First-principles data

Y6In3O2 [I4/mmm], +2.4% biaxial strain in the (001) plane; MS-PBEl; DOS near E_F (about ±0.4 eV): 0.472 states/eV per atom